Computed values

Q: What does RPBE on rescaled r²SCAN geometries give for cleavage through a sheet of Cl on N sites in the (10-10) plane of TaN in P-6m2 (WC-type structure, 2.95 Cl per nm² or 1 per 4 primitive cells of the plane, neutral cell, cut between atomic planes 1.70 Å apart, with N outermost on one side and Ta on the other) (remark: not checked against measurements; may be of another magnetic state; the clean faces are a reconstruction, which may need heat to form)?
A: The change in relaxed ideal work of fracture per Cl atom (energy at the new surface minus that in the bulk, negative if embrittling) is -5.38 eV, the change in relaxed work of separation ΔW_sep/W_sep,0 relative to the pure crystal is -85.6 % and the relaxed W_sep (total for the two surfaces) is 0.420 J m⁻².